{"compound": "amorphous InGaZnO4 (cooled at 270 K/ps)", "system": "O atom (bonded to 3 In and 1 Ga; 3.22 Å from the defect) at interstitial H (charge +1; as a hydroxyl; nearest metals In at 2.7 Å, Zn at 2.8 Å, In at 2.8 Å, In at 3.1 Å and In at 3.1 Å)", "method": "HSE06 on r2SCAN geometries", "remark": "such values missed their lab check; a learned potential made the glass; includes a lasting rearrangement of the glass", "oxygen-17 quadrupolar coupling C_Q [MHz]": -3.37}